DFT results

* N3Nb3SbTa (space group Cm, monoclinic): DFT-PBEsol bulk modulus 158 GPa
* cubic antiperovskite BiCa3N: DFT (r2SCAN) bulk modulus 59 GPa
* CsRb3Pb4I12 (space group Pm): DFT-PBEsol bulk modulus 14 GPa
* O4TiV2 (space group Imma, orthorhombic): DFT-PBEsol bulk modulus 192 GPa
* CoIrW2 (space group Pmmm, orthorhombic): PET-OMat-S (machine-learned potential) bulk modulus 287 GPa
* Hg5Se2Te3 (space group R3m, rhombohedral): Stillinger-Weber (force field) bulk modulus 46 GPa
* BaInMgSn2 (space group I-4m2, tetragonal): hybrid DFT (HSE06) bulk modulus 39 GPa
* BaZnAl3 (space group I4mm): PET-OMat-S (machine-learned potential) bulk modulus 47 GPa
* PdS2Ta (space group R-3m, rhombohedral): DFT-PBEsol bulk modulus 127 GPa
* N2TiZr3 (space group Amm2, orthorhombic): DFT-PBEsol bulk modulus 193 GPa
* Al4Cu3Rh (space group Cmmm, orthorhombic): DFT-PBEsol bulk modulus 154 GPa
* MoV (space group P4/nmm, tetragonal), (2,2) superlattice: PET-OMAD-S (machine-learned potential) bulk modulus 213 GPa
* AsNbZr (space group P4/nmm, tetragonal): PET-OMAD-S (machine-learned potential) (remark: doubtful: the cell is unstable against strain in DFT) bulk modulus 148 GPa
* InNi6Sc3Zn2 (space group Immm, orthorhombic): DFT-PBEsol bulk modulus 138 GPa
* Cd5HgS4Se2 (space group C2): r2SCAN+D3(BJ) bulk modulus 22 GPa
* HfO3Sn (space group P21/m, monoclinic): DFT-PBEsol bulk modulus 91 GPa
* Al3GaTe4 (space group Pm-3m): DFT (LDA) bulk modulus 61 GPa
* CoZnZr (space group Imma, orthorhombic): DFT-PBEsol bulk modulus 157 GPa
* F6LiRbZn (space group P312, trigonal): PET-MAD-S 1.6 (machine-learned potential) bulk modulus 27 GPa
* AsBaCoO6 (space group P312, trigonal): SOGGA bulk modulus 110 GPa
* MoSi4Zr5 (space group P4/m, tetragonal): DFT-PBEsol bulk modulus 157 GPa
* MgScRhSn (space group F-43m): hybrid DFT (HSE06) bulk modulus 98 GPa
* BCaNNi (space group P4/nmm, tetragonal): DFT (r2SCAN) bulk modulus 138 GPa
* Mg3Ir2Cu (space group Cmmm): hybrid DFT (HSE06) bulk modulus 125 GPa